Computed values

Q: What does HSE06 give for the (001) surface of Ba3AuAg3 (space group C2/m) (15.9 Å film)?
A: The WF is 2.46 eV.

Task: estimate the LDA result for a neutral missing Si atom (v_Si) in a sheet of Ti₂SiAsTe₂ (24-atom cell).
Answer: WF 4.80 eV

Q: What does r2SCAN+SOC give for the (110) surface of MgLa₂ (space group No. 123) (7.9 Å film)?
A: The WF is 3.10 eV.

Q: What does HSE03 give for the (001) surface of FePtNi (space group No. 5) (10.6 Å film) (remark: doubtful: the run may have ended in a false, metastable or unconverged electronic or spin state)?
A: The WF is 4.70 eV.

Task: estimate the r2SCAN result for the (112̄0) surface of BaPdP (space group No. 194) (6.2 Å film).
Answer: WF 2.86 eV

Task: estimate the vdW-DF-C09 result for a (110) surface slab of ruthenium diboride (about 7 Å thick).
Answer: WF 5.43 eV

Q: What does r2SCAN+rVV10 give for the (100) surface of Nb2Mo (space group I4/mmm) (8.0 Å film)?
A: The WF is 3.84 eV.

Q: What does r2SCAN give for the (112̄0) surface of Ni₃Cu (space group No. 166) (7.4 Å film)?
A: The WF is 4.23 eV.

Q: What does r2SCAN give for the (100) surface of Sc₄Ru₃Co (space group No. 139) (6.7 Å film)?
A: The WF is 4.09 eV.

Task: estimate the MVS result for the (110) surface of Zr4CN3 (space group P4/mmm) (9.2 Å film).
Answer: WF 2.18 eV

Task: estimate the r2SCAN result for the (101̄0) surface of Y₂Co₃Ge (space group No. 194) (4.5 Å film).
Answer: WF 2.93 eV

Q: What does LDA give for a (0001) film of RhPd (about 9 Å thick ({0001} on the underlying hexagonal axes), with Li for the outermost Pd)?
A: The WF is 2.86 eV.

Q: What does PBEsol+D3(BJ) give for a sheet of Sn2Se3 (space group R-3m) (2 layers)?
A: The WF is 4.91 eV.

Task: estimate the PBEsol result for the (100) surface of FePt₃ (space group No. 139) (5.8 Å film).
Answer: WF 5.29 eV

Task: estimate the PBEsol result for the (101) surface of Ti2Ru3Al (space group P4/mmm) (8.6 Å film).
Answer: WF 3.67 eV

Q: What does HSE06 give for the (010) surface of NbW2Mo3 (space group Cmmm) (14.2 Å film)?
A: The WF is 3.73 eV.